First-principles data

1. La12Ni23Rh36Cu (P-6m2): DFT-r2SCAN magnetization M 0.00 Bohr magnetons per atom
2. magnesium hafnium oxide (MgHf2O5) (Cmcm): DFT-r2SCAN average volume per atom 13.2 Å3/atom
3. intermetallic LaNiZn(10-12) slab (P-62m), spin-restricted: DFT-r2SCAN work function Φ 2.98 eV
4. FeCo3Ga4 (P4/mmm), (104) surface: DFT-r2SCAN work function Φ 4.57 eV
5. YBi7Ge8Te20 (P3m1): r2SCAN+D4 magnetization M 0.00 Bohr magnetons per atom
6. scandium sulfide (Sc6S5) (C2/m), (1 0 -1) surface: DFT-r2SCAN work function Φ 2.80 eV
7. manganese tin oxide (MnSn2O6) (P42/mnm): DFT-r2SCAN ρ 6.45 g/cm^3, energy relative to competing phases 44 meV per atom, cohesive energy of the solid 4.85 eV per atom
8. CaCu4Al8 (I4/mmm): DFT-r2SCAN ρ 4.32 g/cm^3, energy relative to competing phases -2 meV per atom, cohesive energy of the solid 3.86 eV per atom, electronic density of states at the Fermi level N(E_F) 0.20 per eV per atom